Computed values

According to DFT-r2SCAN, Y₂Pt₂AgPb₂ (P-4m2, no. 115) has a net spin moment of 0.00 Bohr magnetons per atom. At the PBE0 level, SrThF6 (P-6) shows a net spin moment of 0.00 Bohr magnetons per atom. At the DFT-r2SCAN level, NaGa2AlF6 (Fm-3m) shows a net spin moment of 0.00 Bohr magnetons per atom. According to r²SCAN+rVV10, Cu₃HgS₈ (R-3, no. 148) has a net spin moment of 0.00 Bohr magnetons per atom. At the r²SCAN+U level, TlMnCl₃ (R-3c, no. 167) shows a net spin moment of 0.00 Bohr magnetons per atom. At the DFT-r2SCAN level, NaBa₃CoVO₈ (P3m1, no. 156) shows a net spin moment of 0.00 Bohr magnetons per atom. At the DFT-r2SCAN level, ZrSCl (Pmmn, no. 59) shows a net spin moment of 0.00 Bohr magnetons per atom. At the DFT-r2SCAN level, ScPO4 (P6422) shows a net spin moment of 0.00 Bohr magnetons per atom. At the r²SCAN+U level, BeFe₂(TeO₃)₄ (I-42d, no. 122) shows a net spin moment of 0.00 Bohr magnetons per atom. At the r²SCAN+rVV10 level, TlAuSe₂ (P2₁/c, no. 14) shows a net spin moment of 0.00 Bohr magnetons per atom. At the r²SCAN+U level, Ca₂Ni₅O₁₂ (P-1, no. 2) shows a net spin moment of 0.00 Bohr magnetons per atom. According to DFT-r2SCAN, NbBe₅ (P6/mmm, no. 191) has a net spin moment of 0.00 Bohr magnetons per atom.